{"formula": "a shorted capacitor of polar (Pca21) Hf0.5Zr0.5O2 (111) between Ru(0001) electrodes", "case": "6 cation planes thick, ordered alloy, hcp Ru strained to fit the film, abrupt single-domain model, polarization counted from cubic fluorite, with Nb in place of all the outermost cations and 1/2 O added for each outermost cation at its top interface", "xc": "r2SCAN+rVV10", "remark": "not checked against measurements", "average electron barrier of the two contacts, poled up minus poled down [eV]": 0.15, "energy of the up-polarized state relative to the down-polarized state [J m⁻²]": -0.51, "top-electrode bias that makes the up and down polarization states degenerate, to first order [V]": 0.68}